## Sn$_{2}$GeSe$_{3}$ (P$\bar{3}$m1, no. 164), sheared by +4.5% between the [11$\bar{2}$0] and [0001] axes
DFT-r2SCAN results
total energy per atom referenced to zero strain: 8.502 meV/atom
shear stress: 2.380 GPa